Computed values

[DD-RSH-CAM with spin-orbit coupling] MoNa3N3 (space group Cc): calculated electronic band gap = 3.40 eV
[r2SCAN meta-GGA] SnAg3Mg4 (space group R-3m): ρ = 5.83 g/cm³, E_hull (compound itself excluded from the hull) = 44 meV per atom, cohesive energy Ec = 2.50 eV atom⁻¹, DOS at the Fermi level = 0.29 per eV per atom